DFT results

As2 Cu1 Li2 Ru1 in P4/nmm | r2SCAN+rVV10 | density: 5.76 g/cc | energy above the convex hull of competing phases: 39 meV per atom | cohesive energy (E_coh): 3.85 eV per atom | DOS at EF: 0.32 per eV per atom